Computed values

α-cristobalite SiO2(101) with 4.9 single silanols per nm², C atom (in a molecule with no bond to the surface; bonded to 3 H and O; one of 3 alike) of intact adsorbed B(OMe)3, coverage 0.61 per nm² by r2SCAN+rVV10 => C-H bond distance 1.09 Å, C-O bond distance 1.44 Å, perpendicular height above the outermost heavy atom of the adsorbate-free substrate 1.2 Å
β-Si3N4 (0001) facet functionalized with NH2 at 6.0/nm² and NH at 6.0/nm², C atom (in a molecule with no bond to the surface; bonded to 3 H and Hf) of intact adsorbed Hf(MeCp)2Me(OMe), adsorption density 0.67 nm⁻² by r2SCAN+rVV10 => C-H bond distance 1.09 Å, C-Hf bond distance 2.25 Å, perpendicular height above the outermost heavy atom of the adsorbate-free substrate 6.2 Å
hydroxylated monoclinic HfO2(-111), with 2.3 terminal OH and 2.3 bridging OH per nm², C atom (bonded to 3 H and C; one of 2 alike) of intact adsorbed HNEt2, coverage 0.76 per nm² by r2SCAN+rVV10 => C-H bond distance 1.09 Å, bonded C–C distance 1.52 Å, perpendicular height above the outermost heavy atom of the adsorbate-free substrate 1.4 Å
Si(100)(2×1) with 0.5 ML NH2 and 0.5 ML H paired on each dimer, with NH2 confined to one side of the row, C atom (in CH2O2; bonded to H and 2 O, and to Si of the surface) of reacted HCOOH (inserted into a surface Si-Si bond), adsorption density 0.85 nm⁻² by r2SCAN+rVV10 (remark: other products may be lower) => C-H bond distance 1.10 Å, shortest C-O bond distance 1.39 Å, longest C-O bond distance 1.43 Å, length of the C-Si bond to the substrate 1.95 Å, perpendicular height above the outermost heavy atom of the adsorbate-free substrate -0.2 Å
AlN(10-10) surface with every topmost Al capped by one NH2 and every topmost N by one H, C atom (in C9H17N2Zr; bonded to H, 2 C and Zr; one of 5 alike) of the adsorbed product of the step N-H* + ZrCp(NMe2)3 → N-Zr(C5H5)(NMe2)2* + HNMe2, adsorption density 1.08 nm⁻² by r2SCAN+rVV10 (remark: the product may have lower forms) => C-H bond distance 1.08 Å, bonded C–C distance 1.41 Å, C-Zr bond distance 2.62 Å, perpendicular height above the outermost heavy atom of the adsorbate-free substrate 3.5 Å
OH-terminated amorphous Ta2O5 (4.7 OH nm⁻²), C atom (in C6H16HfN2; bonded to 2 H, N and C; one of 2 alike) of the adsorbed product of the step O-H* + O-Hf(NEtMe)3* → (O)2Hf(NEtMe)2* + HNEtMe (earlier: Hf(NEtMe)4 binds at O-H and loses NEtMe as HNEtMe), adsorption density 0.79 nm⁻² by r2SCAN+rVV10 (remark: one small patch, and a learned potential made the glass; the surface is metastable, as it has a lower form; the product may have lower forms) => C-H bond distance 1.10 Å, C-N bond distance 1.45 Å, bonded C–C distance 1.52 Å, perpendicular height above the outermost heavy atom of the adsorbate-free substrate 1.6 Å
OH-terminated amorphous InGaZnO4 (6.9 OH nm⁻²), C atom (in C12H29N3Ta; bonded to 3 H and C; one of 7 alike) of the adsorbed product of the step O-H* + Ta(NtBu)(NEt2)3 → O-Ta(NtBu)(NEt2)2* + HNEt2, adsorption density 0.86 nm⁻² by r2SCAN+rVV10 (remark: one small patch, and a learned potential made the glass; the surface is metastable, as it has a lower form; the product may have lower forms) => C-H bond distance 1.09 Å, bonded C–C distance 1.52 Å, perpendicular height above the outermost heavy atom of the adsorbate-free substrate 1.6 Å
hydroxylated hexagonal La2O3(0001), with 10.0 OH per nm², C atom (in CH4AlO; bonded to 3 H and Al) of the adsorbed product of the step O-AlMe2* + H2O → O-AlMe(OH)* + CH4 (earlier: AlMe3 monomer binds at O-H and loses Me as CH4), coverage 0.83 per nm² by r2SCAN+rVV10 (remark: one of several forms of this termination; the surface is metastable, as it has a lower form; the product may have lower forms) => C-H bond distance 1.10 Å, C-Al bond distance 1.97 Å, perpendicular height above the outermost heavy atom of the adsorbate-free substrate 2.4 Å